First-principles data

compound	case	method	remark	result
CH3CH(CH3)NCCH3* → CH3C(CH3)NCCH3* + H* step on the (101) face of Al/Cu-terminated θ-CuAl2	-	optB88-vdW//rev-vdW-DF2	not checked against measurements	ΔE_rxn (species adsorbed separately) 0.79 eV
H-transfer step from adsorbed (CH3)3CNH2 to the Co(0001) surface, (CH3)3CNH2* → CH3C(CH2)(CH3)NH2* + H*	-	RPBE//rev-vdW-DF2	not checked against measurements	ΔE_rxn (species adsorbed separately) 0.54 eV
Ge(110):H with one H per top Ge	etch step (*Ge)(*GeH)2GeBr + Br(g) → (*GeH)2GeBr2 + *Ge• (Br• breaking the Ge-Ge back bond), periodic surface cell, 1.36 nm² in area	RPBE//r2SCAN+rVV10	not checked against measurements; without the halogen atom's spin-orbit coupling	ΔE from the separated reactants to the product -0.91 eV
the reaction BH* → B* + H* on Rh(100)	-	rev-vdW-DF2	not checked against measurements	ΔE_rxn (species adsorbed separately) -0.35 eV
β-Si3N4 (0001) surface with NH2 and NH densities of 6.0 and 6.0 nm⁻², respectively	reaction N-SiHCl2* + NH2 → N-SiHCl(NH2)* + Cl (ligand's substitution by a radical; following N-H* + SiHCl3 → N-SiHCl2* + HCl; the grafted Si is bonded to one NH of the surface), slab model with a 1.50 nm² lateral cell	HSE06-D3(BJ)//r2SCAN+rVV10	not checked against measurements; its electronic state is in doubt	energy change from separated reactants to products still adsorbed on the surface -0.49 eV; energy cost of desorbing the gaseous product from the surface 0.65 eV
amorphous-phase ZrO₂	reaction Zr-O + CH3OH → Zr-OCH3 + H-O of one molecule with one Zr-O bond, for one 2.02 Å Zr–O bond chosen for its low-energy transition state, attacked Zr coordinated by 6 O, leaving O by 3 Zr, Zr–O–Zr angles 130° and 132° to that bond	r2SCAN on r2SCAN+rVV10 geometries	the same calculation in r2SCAN+rVV10 missed its lab check on reaction energies; a learned potential made the glass; other bonds change too; the search is unsure in glasses with a metal; the attacked bond doesn't fully break	energy change on reaction, starting from the free gas and the gas-free glass (negative when favoured) 0.82 eV
α-cristobalite SiO2(101) with 4.9 single silanols per nm²	reaction O-W(NtBu)2(NMe2)* + O3 → O-W(NtBu)2(NMeCH2-OOOH)* (oxidant's insertion; following O-H* + W(NtBu)2(NMe2)2 → O-W(NtBu)2(NMe2)* + HNMe2; the grafted W is bonded to one O of the surface), 1.63 nm² cell	rev-vdW-DF2//r2SCAN+rVV10	not checked against measurements	ΔE_rxn from the separated reactants to the product -1.73 eV; energy of reaction from isolated reactants to product, at the best site identified -2.30 eV
surface step AlH2(N(CH3)3)* → AlH(N(CH3)3)* + H* on the Pt(111) surface	-	r2SCAN+rVV10//rev-vdW-DF2	this method puts whole depositions too far uphill; a pose with a barely broken bond is lower	ΔE_rxn (species adsorbed separately) -3.86 eV